{"formula": "SiO2(101) (α-cristobalite, 4.9 single silanols/nm²)", "case": "band of the antisymmetric C-H stretch of CH3 bonded to N (the lower in wavenumber of 2 such; 2 modes per cell) at the reacting site after the step O-H* + SiMe2(NMe2)2 → O-SiMe(NMe2)2* + CH4, 1.6 nm² surface cell", "xc": "PBEsol", "remark": "such values missed their lab check in r2SCAN+rVV10; the product may have lower forms", "intensity-weighted average harmonic wavenumber [1/cm]": 2921}
{"formula": "adsorbate-free Si(001)-(2x1)", "case": "band of the symmetric Si-Cl stretch of Cl bonded to Si (one mode per cell) at the reacting site after the step SiH2Cl2(g) → SiHCl2* + H* (at the two atoms of one dimer (bare Ge and bare Ge)), 2.4 nm² surface cell", "xc": "PBEsol", "remark": "the product may have lower forms", "harmonic vibrational wavenumber ν̃ [1/cm]": 511}